Simulation summary

AlB₄N₅ (R3m, #160), under 15 GPa pressure | DFT-r2SCAN | calculated band gap: 3.34 eV
WZr₃ (Immm, #71) | HSEsol+SOC | density of states within about 0.2 eV of the Fermi level: 0.713 states/eV per atom | mean Fermi velocity: 4.503 10⁵ m/s
Al₅LaY₄ (P4/mmm, #123) | DFT-HSE06 | calculated band gap: 0.00 eV
Co₄V₃Zn (R-3m, #166) | DFT-PBEsol | bulk modulus: 222 GPa
BaO₃Pd (P6₃mc, #186), -1.2% [11-20] uniaxial strain | DFT-PBEsol | energy relative to the unstrained cell: 0.702 meV/atom | uniaxial stress, positive in tension: -1.281 GPa
CaPd₂Sn (R-3m, #166), uniaxial strain ∥ [1-100]: +4.5%, transverse dimensions constant | PET-OMat-S (machine-learned potential) | lowest optical phonon at the zone centre (negative if imaginary): 68.47 cm⁻¹
O (C2/m, #12) | HSE06+D3(BJ) | lowest optical phonon at the zone centre (negative if imaginary): 21.61 cm⁻¹
F₆HgLiRb (P312, #149) | PET-MAD-S 1.6 (machine-learned potential) (remark: without LO-TO splitting) | highest zone-center phonon: 466 cm-1